Computed values

formula & symmetry & theory & result \\
\hline
Mg$_2$Nb$_2$VO$_8$ & #15 & r2SCAN+U & net moment 0.0 μB/atom \\
ScRuAs & #189 & DFT (r2SCAN) & energy of formation -1.1 eV/atom \\
FeAuSe$_2$ & #72 & r2SCAN+rVV10 & net moment 0.0 μB/atom \\
Ni$_2$InAlO$_5$ & #2 & r2SCAN+U & density 5.89 g/cm³; energy above competing phases 44 meV/atom \\